Computed values

At the rev-vdW-DF2//r2SCAN+rVV10 level, the etch step (*O)2SiF2 + HF(g) → (*O)SiF3 + *OH (HF breaking the Si-O back bond, with a neighbouring group of the surface as the proton's relay; once the site has reacted with 1 HF) on a-SiO$_{2}$ surface, OH coverage 4.1 nm⁻² (at a site where one Si atom starts bonded to F at 1.57, F at 1.57, O at 1.61, O at 1.61 Å, 1.45 nm² cell) (remark: r2SCAN+rVV10 missed its lab check on barriers; a higher saddle may lie on the way; one patch of a glass that a learned potential made; one site of one small amorphous model; the surface is metastable, as it has a lower form) shows a ΔE‡ relative to the adsorbed state of 1.76 eV, an apparent activation barrier relative to the separated reactants of 1.03 eV and a transition-state energy relative to the final state, E$_{TS}$ − E$_{FS}$ of 1.55 eV.